DFT results

Si-I, V$_{\mathrm{Si}}$–H$_{\mathrm{i}}$ pair, charge -1, spin 1, about C3v symmetry, nucleus: Si with 4 Si at 2.36 to 2.37 Å, 3.98 Å from the atom with the most spin, mean of 6 alike / r2SCAN on HSE06 geometries (remark: the ground state is unsure; the isotropic part lacks core polarization) / ²⁹Si Fermi contact term -13.9 MHz / A$_{dip}$(²⁹Si) (A∥ = A$_{iso}$ + 2A_dip) -2.00 MHz